Computed values

ScAlN2 (R-3m) / DFT (r2SCAN) (remark: doubtful: it includes the strain energy of another functional's geometry) / energy relative to the P4/mmm ordering: -116.5 meV atom⁻¹
TeSe (I4/mmm) / BLYP (remark: doubtful: it includes the strain energy of another functional's geometry) / energy relative to the P4/mmm ordering: -13.55 meV atom⁻¹
Sn<sub>3</sub>GeSe<sub>4</sub> (I4/mmm) / DFT (LDA) (remark: doubtful: the cells may differ in a second way, such as a distortion that only some of them made, so their differences needn't come from the stated change) / energy relative to the P4/mmm ordering: -1.168 meV atom⁻¹
ZrNbN<sub>2</sub> (Imma) / optB86b-vdW (remark: doubtful: it includes the strain energy of another functional's geometry) / energy relative to the P4/mmm ordering: -11.71 meV atom⁻¹
Pb<sub>2</sub>SSe (R-3m) / DFT (PBE) (remark: doubtful: it includes the strain energy of another functional's geometry) / energy relative to the P4/mmm ordering: -8.730 meV atom⁻¹
GaSc<sub>3</sub>N<sub>4</sub> (Imma) / LDA (VWN) (remark: doubtful: it includes the strain energy of another functional's geometry) / energy relative to the P4/mmm ordering: 0.683 meV atom⁻¹
Zr<sub>3</sub>TiN<sub>4</sub> (I4/mmm) / DFT (LDA) (remark: doubtful: it includes the strain energy of another functional's geometry) / energy relative to the P4/mmm ordering: 2.975 meV atom⁻¹
YScN<sub>2</sub> (Fd-3m) / BLYP (remark: doubtful: it includes the strain energy of another functional's geometry) / energy relative to the P4/mmm ordering: -31.72 meV atom⁻¹
Li<sub>2</sub>BrCl (R-3m) / PET-MAD-S 1.6+D3(BJ) (machine-learned potential) / energy relative to the P4/mmm ordering: -6.941 meV atom⁻¹
ordered MgS$_{0.25}$Se$_{0.25}$Te$_{0.5}$ (Imm2, #44) / DFT (PBE) / energy relative to the P4/mmm ordering: -22.00 meV atom⁻¹
CaMgO<sub>2</sub> (Fd-3m) / rigid-ion Morse (force field) / energy relative to the P4/mmm ordering: -79.86 meV atom⁻¹
AlIn (Fd-3m) / PBE+D3(BJ) (remark: doubtful: it includes the strain energy of another functional's geometry) / energy relative to the P4/mmm ordering: 12.13 meV atom⁻¹